Formula	Method	Remark	σ(Ea) of the defect diffusivity across samples, q = +1, T = 100–400 °C [eV]
interstitial hydrogen in amorphous indium zinc oxide (In:Zn = 1:2)	HISS + transition-state theory with r2SCAN prefactors	a learned potential made the glass; the activation energy is too high, to judge by measurements	0.15